Simulation summary

tetragonal CuInSiSe4 (space group I-4), at 600 K / r²SCAN+rVV10 / lattice thermal conductivity (a): 2.0 W/(m K) / lattice thermal conductivity (b): 2.0 W/(m K) / lattice thermal conductivity (c): 2.8 W/(m K)
monoclinic K2MoO2(P2O7) (space group C2/c), at 300 K / r²SCAN / lattice thermal conductivity: 0.80 W/(m K) / isotopically pure lattice thermal conductivity: 0.80 W/(m K) / lattice thermal conductivity in 100 nm grains: 0.75 W/(m K) / lattice thermal diffusivity: 0.42 mm²/s / isochoric heat capacity: 1.90 MJ/(m³ K) / heat capacity weighted anharmonic linewidth percent of frequency: 4.4
orthorhombic CdAsP (space group I212121), at 600 K / r²SCAN / lattice thermal conductivity (a): 2.7 W/(m K) / lattice thermal conductivity (b): 1.6 W/(m K) / lattice thermal conductivity (c): 1.8 W/(m K)
rhombohedral YZnAsO (space group R-3m), at 600 K / r²SCAN / lattice thermal conductivity (a): 3.0 W/(m K) / lattice thermal conductivity (b): 3.0 W/(m K) / lattice thermal conductivity (c): 1.9 W/(m K)
orthorhombic magnesium zinc manganese oxide (MgZnMnO4) (space group Imma), at 600 K / r²SCAN+U / lattice thermal conductivity: 8.8 W/(m K) / isotopically pure lattice thermal conductivity: 8.9 W/(m K) / lattice thermal conductivity in 100 nm grains: 6.0 W/(m K) / lattice thermal diffusivity: 2.4 mm²/s / isochoric heat capacity: 3.72 MJ/(m³ K) / heat capacity weighted anharmonic linewidth percent of frequency: 2.1
zinc orthosilicate phase III, at 600 K / r²SCAN / lattice thermal conductivity: 5.1 W/(m K) / isotopically pure lattice thermal conductivity: 5.2 W/(m K) / lattice thermal conductivity in 100 nm grains: 3.4 W/(m K) / lattice thermal diffusivity: 1.7 mm²/s / isochoric heat capacity: 2.99 MJ/(m³ K) / heat capacity weighted anharmonic linewidth percent of frequency: 2.9
orthorhombic strontium zinc arsenide (Sr2ZnAs2) (space group Cmc21), at 600 K / r²SCAN+rVV10 / lattice thermal conductivity: 0.85 W/(m K) / isotopically pure lattice thermal conductivity: 0.85 W/(m K) / lattice thermal conductivity in 100 nm grains: 0.76 W/(m K) / lattice thermal diffusivity: 0.56 mm²/s / isochoric heat capacity: 1.53 MJ/(m³ K) / heat capacity weighted anharmonic linewidth percent of frequency: 7.0
NiZr2S4 (space group Cm), at 300 K / r²SCAN / lattice thermal conductivity (a): 7.7 W/(m K) / lattice thermal conductivity (b): 13 W/(m K) / lattice thermal conductivity (c): 10 W/(m K)
orthorhombic platinum germanide (Pt3Ge2) (space group Pnma), at 300 K / r²SCAN (remark: metallic, and in good metals electrons carry most of the heat; the lattice part leaves out scattering by electrons, so may be too high) / lattice thermal conductivity (a): 1.1 W/(m K) / lattice thermal conductivity (b): 1.5 W/(m K) / lattice thermal conductivity (c): 1.2 W/(m K)
NaGaSi2O6 clinopyroxene, at 600 K / r²SCAN / lattice thermal conductivity (a): 3.0 W/(m K) / lattice thermal conductivity (b): 3.2 W/(m K) / lattice thermal conductivity (c): 4.9 W/(m K)
BaMgSi (space group Pnma), at 300 K / r²SCAN / lattice thermal conductivity (a): 2.5 W/(m K) / lattice thermal conductivity (b): 3.0 W/(m K) / lattice thermal conductivity (c): 1.6 W/(m K)
HfTiS6 (space group Pm), at 600 K / r²SCAN+rVV10 / lattice thermal conductivity (a): 3.6 W/(m K) / lattice thermal conductivity (b): 6.8 W/(m K) / lattice thermal conductivity (c): 0.82 W/(m K)
tetragonal AlVAsO6 (space group P42nm), at 600 K / r²SCAN+U / lattice thermal conductivity (a): 9.6 W/(m K) / lattice thermal conductivity (b): 9.6 W/(m K) / lattice thermal conductivity (c): 11 W/(m K)
Sr2YRuO6 (space group P21/c), at 300 K / r²SCAN / lattice thermal conductivity: 3.1 W/(m K) / isotopically pure lattice thermal conductivity: 3.1 W/(m K) / lattice thermal conductivity in 100 nm grains: 2.4 W/(m K) / lattice thermal diffusivity: 1.3 mm²/s / isochoric heat capacity: 2.46 MJ/(m³ K) / heat capacity weighted anharmonic linewidth percent of frequency: 2.7
monoclinic Ag4Ni3Sb2O10 (space group C2/m), at 600 K / r²SCAN+U / lattice thermal conductivity (a): 4.9 W/(m K) / lattice thermal conductivity (b): 4.6 W/(m K) / lattice thermal conductivity (c): 8.5 W/(m K)
orthorhombic barium palladium titanium oxide (Ba4PdTi2O10) (space group Cmce), at 300 K / r²SCAN / lattice thermal conductivity: 1.9 W/(m K) / isotopically pure lattice thermal conductivity: 1.9 W/(m K) / lattice thermal conductivity in 100 nm grains: 1.6 W/(m K) / lattice thermal diffusivity: 0.82 mm²/s / isochoric heat capacity: 2.26 MJ/(m³ K) / heat capacity weighted anharmonic linewidth percent of frequency: 2.9